First-principles data

## SnS$_{2}$ (Fd$\bar{3}$m, no. 227)
r2SCAN results
B$_{0}$: 45 GPa
experiment: SnS2 (berndtite, P-3m1): bulk modulus = 29 GPa (single crystal, linear P-V fit to 5 GPa, static compression)